DFT results

At the harmonic transition-state theory on optB88-vdW//rev-vdW-DF2 level, the reaction Ru(chd)(CO)3* → Ru(cyclo[CH2CHCHCHCHCH])(CO)3* + H* on Ru(10-11) (chd: 1,3-cyclohexadiene) (remark: the same calculation in rev-vdW-DF2 missed its lab check on barriers) shows a decadic logarithm of the forward rate coefficient in s⁻¹ at 200 °C of 10.3, a decadic logarithm of the forward rate coefficient in s⁻¹ at 300 °C of 10.8, a decadic logarithm of the forward rate coefficient in s⁻¹ at 400 °C of 11.1, a 300 °C reverse rate constant per site at unit coverages, log10(k/s⁻¹) of 5.9 and a log10 of the reactive sticking coefficient at 300 °C of 0.0.

According to transition-state theory on r²SCAN+rVV10, Mo(CO)6 adsorbed on a full inhibitor layer of C6H6 (bound by C6H6 → C6H5* + ½ H2; 2.6 per nm²) on clean molybdenum (110) surface (1.54 nm² cell) (remark: not checked against measurements; it binds more strongly between the inhibitors; with estimated vibrations) has an Arrhenius E<sub>des</sub> for intact molecular desorption at 250 °C of 0.45 eV, a log10 A (s⁻¹), molecular desorption, 250 °C of 16.4, a log10 of the rate coefficient for molecular desorption in s⁻¹ at 150 °C of 11.0, a log10 of the rate coefficient for molecular desorption in s⁻¹ at 250 °C of 12.1 and a log10 of the rate coefficient for molecular desorption in s⁻¹ at 350 °C of 12.7.

According to HISS, an O vacancy in amorphous In-Zn oxide (In:Zn = 1:2) (mean over sites) (remark: a learned potential made the glass; not checked against measurements; leaves out sites that trap nothing, so probably too deep for the whole film; some of its traps are shallow in r2SCAN, and may ionise in a larger cell) has an E<sub>CBM</sub> - E(+2/0) of 0.06 eV, a position of the +2/0 charge-state transition below the conduction band bottom, once each charge state has taken any downhill hop of -0.21 eV and an E<sub>CBM</sub> − E(+2/0) with both charge states at the same site of 0.21 eV.

At the CCSD(T)//ωB97X-D3(BJ) level, gaseous OsCl (name: osmium monochloride) (remark: not checked against measurements; includes a large, rough spin-orbit shift) shows an IE_v of 8.59 eV, an adiabatic ionization potential of 8.59 eV, a vertical electron affinity EA_v of 1.68 eV and an AEA of 1.91 eV.

According to LAK on r²SCAN geometries, a Ga atom (neighbours O at 1.81, 1.84, 1.85 and 1.89 Å; nearest metal Ga at 2.92 Å; 4.47 Å from the defect) at an O vacancy (charge +1; the missing O was bonded to 1 Ga and 2 Zn; nearest metals Zn at 1.8 Å, Ga at 1.8 Å, Zn at 2.3 Å, Zn at 2.6 Å and Zn at 3.2 Å) in a-InGaZnO<sub>4</sub> (remark: a learned potential made the glass; it may ionize in a larger cell; this form is never the stable one in HSE06) has a s-orbital spin population in the atom's PAW sphere of 0.005 electrons, a p component of the local spin magnetization in the PAW sphere of 0.004 electrons and a local d spin magnetization in the PAW sphere of 0.001 electrons.

According to DFT-r2SCAN, Hf-site Ru (Ru<sub>Hf</sub>) in m-hafnium(IV) oxide (in its lowest form at each charge) (remark: the supercell may bias an open shell's anisotropy; not checked against measurements) has a min eig(P<sub>ij</sub>), elastic dipole tensor, q = -1, E<sub>F</sub> − E<sub>VBM</sub> = 0 (positive for expansion) of -5.4 eV, a P<sub>2</sub> (principal elastic dipole components ordered P<sub>1</sub> ≤ P<sub>2</sub> ≤ P<sub>3</sub>, positive = expansive), q = -1, E<sub>F</sub> = E<sub>VBM</sub> of 0.3 eV and a largest elastic dipole eigenvalue at charge -1, Fermi energy at the valence-band maximum (positive if the lattice expands) of 4.1 eV.

According to LAK on r²SCAN geometries, a Ga atom (bonded to 4 O at 1.83 to 1.93 Å) in amorphous In-Ga-Zn oxide (In:Ga:Zn = 2:3:1) (defect-free, quenched sample 1) (remark: such values missed their lab check; a learned potential made the glass) has a C_Q(⁷¹Ga) of 19.3 MHz.

At the DD-RSH-CAM level, Rh on Al's site in zinc-blende AlAs in F-43m shows a most positive stable charge state of 1 e.

At the r²SCAN+rVV10 level, Sc-doped layered hexagonal AlN (16.7% of cation sites, layers held flat) (clamped to the wurtzite phase's (0001) plane at -2% biaxial strain, one quasi-random Al40Sc8N48 cell) (remark: not checked against measurements) shows an a-axis lattice constant of 3.116 Å and a c-axis lattice constant of 4.554 Å.

At the DD-PBE0 on HSE06 geometries level, Hf-site Ga (Ga<sub>Hf</sub>) in hafnium zirconate in Pc (polar orthorhombic phase, Hf and Zr in alternate (001) planes, charge -2, spin 1/2, about C1 symmetry, nucleus: Hf with 7 O at 2.01 to 2.28 Å, 3.57 Å from the atom with the most spin) (remark: this charge is never the stable one) shows a Voronoi spin population of the atom of 0.011 electrons.

According to r²SCAN on HSE06 geometries, the Co interstitial (Co<sub>i</sub>) in diamond cubic elemental silicon in Fd-3m (charge +1, spin 1, about Td symmetry, nucleus: Si with 4 Si at 2.35 to 2.36 Å, 4.73 Å from the atom with the most spin, mean of 4 alike) has a Voronoi spin population of the atom of -0.002 electrons.

According to PBE0-D3(BJ)//ωB97X-D3(BJ), the gas-phase reaction Ru(C2H5)Cp(CO) + SiH3NHSiH3 → RuH(N(SiH3)2)(C2H5)Cp(CO) (second reactant: a molecular model of an imide bridge; surface modeled: silicon nitride) (remark: not checked against measurements) has an enthalpy of activation at 298 K (singlet pathway, from separated reactants) of 60.1 kJ mol⁻¹.